DFT results

According to HSE06 on r2SCAN geometries, a Ga atom (bonded to 4 O; 3.87 Å from the defect) at an O vacancy (charge 0; the missing O was bonded to 3 In; nearest metals In at 1.6 Å, In at 1.8 Å, In at 2.3 Å, Ga at 3.6 Å and In at 3.8 Å) in amorphous In-Ga oxide (In:Ga = 3:1) (remark: such values missed their lab check; a learned potential made the glass; the sign means little, as η is near 1) has a ⁷¹Ga quadrupolar coupling constant C_Q of 19.2 MHz.
According to r2SCAN meta-GGA, a free-standing 1.24 nm diameter [0001] nanowire of Pd2Si in P-62m (30 atoms per repeat, as Pd20Si10) (remark: this method missed its lab check on elements' work functions) has a workfunction ϕ of 4.58 eV.
At the PBEsol on r2SCAN geometries level, Pd migration by the interstitial mechanism in TaB2 in P6/mmm (remark: not checked against measurements) shows an in-plane migration barrier, (001) plane of 4.22 eV, an upper bound on the migration barrier for three-dimensional diffusion of 4.22 eV, a formation energy of the highest transition state for Pd migration, referenced to bulk Pd of 10.92 eV, an energy of the true interstitial relative to the lowest-energy configuration, in which it occupies a host site of 4.05 eV and a migration barrier for purely interstitial diffusion, without occupying a host lattice site of 0.16 eV.
At the r2SCAN ΔSCF on r2SCAN+rVV10 geometries level, a surface Ti atom (bonded to 5 N, and to Cl of the adsorbate; 0.1 Å above the adsorbate-free surface's top heavy atom; one of 2 alike) beside the adsorbed product of the step TiCl3* → TiCl2* + Cl* (earlier: TiCl4 dissociates at its bond to Cl) on clean TiN(100) slab (surface coverage 0.86 nm⁻²) (remark: its lab check passed, but had no case like this; its calibration, in a metal, may not carry over; the product may have lower forms) shows a Ti 2p3/2 core-level binding energy relative to E_F (calibrated against one experimental peak) of 455.32 eV.